Calculated properties

NiCl2(10-14), top Ni atom (originally bonded to 5 Cl) carrying 1 py (py = pyridine), 1.44 nm² cell / r2SCAN+rVV10 / Bader charge q of the nickel atom: 1.14 e / overall QTAIM (Bader) charge of the ligands: 0.13 e / displacement of the Ni atom toward the vacuum: 0.27 Å / shortest surface bond of the Ni atom: 2.37 Å / no. of Ni-surface bonds left: 5